A neutral Mn-on-Pd antisite defect (site 1 of 4) in Sc2MnPd9 (P4/mmm, No. 123) (relative to the pure elements, supercell of 24 atoms) was studied in PBEsol, where its formation energy equals 0.3 eV.